{"compound": "W diffusion along the coincidence interface of Cu(111) with β-Si3N4(0001)", "system": "matched at 9:1 surface cells, rotated by 0°, Si3N4 strained by -0.3% and -0.3%", "method": "r2SCAN meta-GGA", "remark": "this method missed its lab check; an idealized interface", "excess energy of W on a substitutional site over the most favorable W configuration there [eV]": 0.00, "relative energy of the substitutional W–vacancy pair on Cu sites, referenced to the most stable W state there [eV]": 0.55, "ΔE of the W interstitial or interstitialcy vs. the most stable W configuration there [eV]": 0.43}